DFT results

DFT-PBEsol gives Ba2Zn2As2O in I4/mmm an elastic constant C33 of 51.72 GPa, an elastic constant C44 of 15.34 GPa, an isotropic Poisson ratio (VRH) of 0.260, a polycrystalline longitudinal sound velocity of 3.437 km s⁻¹, a polycrystalline transverse sound velocity of 1.958 km s⁻¹ and a Debye temperature from elastic constants of 229.0 K.

vdW-DF-cx gives GaAl4As2Bi3 in I-4m2 (remark: doubtful: it includes the strain energy of another functional's geometry) a formation energy per atom of -0.05 eV/atom.